{"formula": "orthorhombic InLaS3", "sg": "Pnma, #62", "xc": "r2SCAN", "cell volume per atom [Å³ per atom]": 22.2}
{"formula": "cubic V2Sc2O7", "sg": "Fd-3m, #227", "xc": "r2SCAN+U", "elastic shear modulus [GPa]": 102, "Young's modulus of elasticity [GPa]": 265}
{"formula": "L12 Pt3Sc", "sg": "Pm-3m, #221", "case": "(211) surface", "xc": "r2SCAN", "electron work function [eV]": 4.53}
{"formula": "trigonal GaSrGeH", "sg": "P3m1, #156", "xc": "HSE06", "theoretical lowest direct bandgap [eV]": 1.31, "theoretical energy gap including spin-orbit interaction [eV]": 0.97}
{"formula": "tetragonal HfSiS", "sg": "P4/nmm, #129", "xc": "r2SCAN", "net magnetic moment μ [μ_B/atom]": 0.00}
{"formula": "trigonal In2Mg7", "sg": "P-31m, #162", "xc": "r2SCAN", "elastic shear modulus [GPa]": 19, "Young's modulus of elasticity [GPa]": 51}
{"formula": "tetragonal In2CuAgSe4", "sg": "I-4, #82", "case": "(110) surface", "xc": "r2SCAN+rVV10", "surface energy σ [J/m²]": 0.50}
{"formula": "cubic perovskite PaRbO3", "xc": "r2SCAN", "net magnetic moment μ [μ_B/atom]": 0.00}
{"formula": "Cu3Au-type PtNi3", "xc": "r2SCAN", "formation enthalpy [eV atom⁻¹]": -0.09}
{"formula": "hexagonal TiHf2N", "sg": "P6_3/mmc, #194", "case": "(20-21) surface", "xc": "r2SCAN", "surface energy σ [J/m²]": 2.03}
{"formula": "tetragonal W5Si3", "sg": "I4/mcm, #140", "case": "(100) surface", "xc": "LDA", "electron work function [eV]": 4.60}
{"formula": "tetragonal HgLi2SiSe4", "sg": "I-42m, #121", "case": "(103) surface", "xc": "r2SCAN", "surface energy σ [J/m²]": 0.37}
{"formula": "orthorhombic Cs2Te", "sg": "Pnma, #62", "experiment": "band gap 3.3 eV", "xc": "HSE06", "theoretical band gap [eV]": 2.65}
{"formula": "orthorhombic CuY16Si31", "sg": "Fmm2, #42", "xc": "r2SCAN", "net magnetic moment μ [μ_B/atom]": 0.00}
{"formula": "monoclinic GdNa3I2Br4", "sg": "P2_1/c, #14", "xc": "HSE06", "theoretical lowest direct bandgap [eV]": 4.17}
{"formula": "orthorhombic GaBiO3", "sg": "Pnma, #62", "case": "(010) surface", "xc": "band alignment (HSE06, as a correction to r2SCAN+U+rVV10)", "remark": "about 1.0 eV more on a face of like energy", "hole barrier height Φ_h from CdTe (HSE06, most stable facet) [eV]": 0.10, "minimum band offset relative to CdTe (HSE06) [eV]": 0.10}